{"compound": "Al7Au3Sc", "space_group": "R-3c", "method": "r²SCAN", "magnitude of e²qQ/h at the Au site [MHz]": 83.6, "highest pure quadrupole resonance frequency of gold [MHz]": 42.5}
{"compound": "SrAu4Ge3", "space_group": "P4/mmm", "method": "r²SCAN", "magnitude of e²qQ/h at the Au site [MHz]": 128, "highest pure quadrupole resonance frequency of gold [MHz]": 65.6}
{"compound": "AuCoTa2", "space_group": "P4mm", "method": "r²SCAN", "magnitude of e²qQ/h at the Au site [MHz]": 71.7, "highest pure quadrupole resonance frequency of gold [MHz]": 35.8}
{"compound": "CoIrAs6", "space_group": "C2/m", "method": "r²SCAN", "magnitude of e²qQ/h at the Ir site [MHz]": 72.0, "highest pure quadrupole resonance frequency of iridium [MHz]": 38.3}
{"compound": "TiIrIn", "space_group": "C2/m", "method": "r²SCAN", "magnitude of e²qQ/h at the Ir site [MHz]": 604, "highest pure quadrupole resonance frequency of iridium [MHz]": 304}
{"compound": "SnIr2Mg", "space_group": "P4/mmm", "method": "r²SCAN", "magnitude of e²qQ/h at the Ir site [MHz]": 206, "highest pure quadrupole resonance frequency of iridium [MHz]": 103}
{"compound": "AuCeBaSe3", "space_group": "Cmcm", "method": "r2SCAN+rVV10", "magnitude of e²qQ/h at the Au site [MHz]": 127, "highest pure quadrupole resonance frequency of gold [MHz]": 68.8}
{"compound": "Na2LiHgBr5", "space_group": "Cmc21", "method": "r2SCAN+rVV10", "magnitude of e²qQ/h at the Hg site [MHz]": 90.0, "highest pure quadrupole resonance frequency of mercury [MHz]": 45.3}